Calculated properties

r²SCAN+rVV10 predicts that C₁₄H₂₀CuN₄O₁₂Zn (space group P-1, No. 2) has an electron effective mass along a of 3.0 m_0, an electron effective mass at 23° from the b axis of 16 m_0 and a conduction-band effective mass at 14° from the normal to the (001) plane of 38 m_0.
r²SCAN+U+rVV10 predicts that KCo₂RhCl₈ (space group R-3, No. 148) has an effective mass of electrons in the (001) plane of 12 m_0.
r²SCAN+rVV10 predicts that C12H8N2NaO8P (space group P-1) has an electron effective mass at 16° from the b axis of 6.6 m_0, an electron effective mass along a direction 20° from [10−1] of 13 m_0 and an effective electron mass at 17° to the a* axis of 22 m_0.
DFT (r2SCAN) predicts that CaBi₂PtO₆ (space group R3, No. 146) has an effective mass of electrons in the (001) plane of 0.78 m_0 and an electron effective mass along [001] of 0.83 m_0.
r²SCAN+rVV10 predicts that CdIn2Br4 (space group Pbam) has an electron effective mass along [001] of 0.25 m_0, an electron effective mass along a of 0.96 m_0 and a m_e*[010] of 4.2 m_0.
r²SCAN+rVV10 gives C₆H₃N₃O₂S (space group P2₁/c, No. 14) an electron effective mass along a of 5.0 m_0, a m_e*[010] of 7.4 m_0 and a conduction-band effective mass normal to the (001) plane of 17 m_0.
r²SCAN+rVV10 gives BaPd₂Se₄ (space group P2₁/m, No. 11) an effective electron mass at 16° to the a* axis of 0.40 m_0, a m_e* at 16° from c of 1.0 m_0 and a m_e*[010] of 1.1 m_0.
DFT (r2SCAN) predicts that tetrarooseveltite (bismuth orthoarsenate) has an effective mass of electrons in the (001) plane of 0.56 m_0 and an electron effective mass along [001] of 0.70 m_0.